rVV10 gives Mn2CoS2O4 (space group Cm) ([010] axis strained uniaxially by -0.8%) a total magnetic moment per atom of 0.6 Bohr magnetons per atom.
TM gives Ti2VSnSe8 (space group P3m1) (on the lattice of W2VSnSe8) a density of states N(E) averaged over approximately E_F ± 0.4 eV of 0.392 states/eV per atom, a spin polarisation near the Fermi level of 34.69 % and a largest local magnetic moment (spin contribution) of 1.222 μ_B.
CAM-B3LYP gives C10H14MgN4O8 (space group P-1) (+1.5% biaxial strain in the (001) plane) a calculated E_g^dir of 8.096 eV.
mBJ predicts that the gallium aluminum antimonide Ga2AlSb3 (space group Cm) has a conduction-band effective mass of 0.08 m0.
PBEsol+D3(BJ) predicts that CBr3F (space group Pnma) has a V/N of 23 Å3/atom.
DFT-r2SCAN gives ordered Ga0.5Al0.5N (space group P3m1) (ordered P3m1 structure with 38% unlike-atom pairs) a density of 4.744 g cm⁻³, a mean nearest-neighbor separation of 1.907 Å, an a-axis length of 3.146 Å and a unit cell dimension c of 20.38 Å.
DFT-HSE06 gives Mo2ZrSe5Te (space group P3m1) (remark: doubtful: it includes the strain energy of another functional's geometry) an E_f of -0.7 eV atom⁻¹.
PET-OMat-S (machine-learned potential) predicts that CrFeSi2 (space group Fm-3m) has a polycrystalline P-wave velocity of 6.474 km s⁻¹, a polycrystalline transverse sound velocity of 2.897 km s⁻¹ and an elastic Debye temperature θ_D of 434.1 K.
vdW-DF3-opt2 gives PtAg3Ga4 (space group R3) an E_f of -0.1 eV atom⁻¹.
DFT-PBEsol gives La3Mg4Y (space group P4/mmm) (on the lattice of Sr3Mg4Y) a bulk modulus B of 24 GPa.
DFT-HSE06 predicts that MgCdGe2As4 (space group P1) has an E_f of -0.3 eV atom⁻¹.
PET-OMAD-S (machine-learned potential) gives Cd3AsCl3 (space group Pm) a Hill-averaged shear modulus G_H of 8.97 GPa, a Young's modulus (Voigt–Reuss–Hill average) of 23.73 GPa, a Voigt-Reuss-Hill Poisson ratio ν_VRH of 0.323, a polycrystalline P-wave velocity of 2.943 km s⁻¹, a polycrystalline transverse sound velocity of 1.503 km s⁻¹ and an elastic Debye temperature θ_D of 159.6 K.
GLLB-SC predicts that ordered In0.75Ga0.25Se (space group P3m1) ([11-20] axis strained uniaxially by -2.4%) has a calculated band gap of 1.2 eV.
DFT-r2SCAN predicts that InAl6P7 (space group R3m) (+2% uniaxial strain along [11-20]) has a calculated E_g^dir of 2.295 eV.
DFT (LDA) predicts that Ru3Ni intermetallic (space group Cmmm) (using the Fe3Ni cell parameters) has a density of states N(E) averaged over approximately E_F ± 0.2 eV of 1.374 states/eV per atom and an average band velocity magnitude at E_F of 3.149 10⁵ m/s.
DFT-HSE06 gives ordered Sr0.5Ca0.5O (space group R-3m) (+1% isotropic strain within the (0001) plane) an a-axis length of 3.561 Å, a unit cell dimension c of 17.22 Å, a density of 4.208 g cm⁻³, a mean nearest-neighbor separation of 2.485 Å, a distance from strontium to the closest atom in its first coordination shell of 2.552 Å and a distance from strontium to the furthest atom in its first coordination sphere of 2.552 Å.